formula; space group; method; average nearest-neighbor distance around Ba (CN = 11) [Å]; average nearest-neighbor distance around Pb (CN = 11) [Å]
monoclinic BaPbN2C2S2Cl2; Pm; rev-vdW-DF2; 3.236; 3.154